DFT results

| formula | symmetry | functional | bulk modulus B0 [GPa] |
|---|---|---|---|
| orthorhombic ScNi₂Ga | #63 | MACE-MPA-0 (machine-learned potential) | 115 |
| rhombohedral Ir₃Pb₄ | #166 | MACE-MPA-0 (machine-learned potential) | 113 |
| tetragonal CdTiGa₂ | #123 | PET-MAD-S 1.6 (machine-learned potential) | 91 |
| monoclinic Ni₆AgCu | #12 | EAM (force field) | 129 |